Task: estimate the harmonic phonons (r²SCAN+U, with PBEsol+U's Born charges) result for Cr8O21 in P-1.
Answer: wavenumber of the softest cell-doubling mode from r²SCAN+U (negative when imaginary) -28 1/cm, ω_max(Γ) (r2SCAN+U, no LO-TO splitting) 1089 1/cm, wavenumber of the largest imaginary mode at the r²SCAN+U level (written as negative, 0 if absent) -28 1/cm, r2SCAN+U frequency of the lowest zone-center optical mode (imaginary reported as negative) -26 1/cm and maximum phonon frequency (r2SCAN+U) 1093 1/cm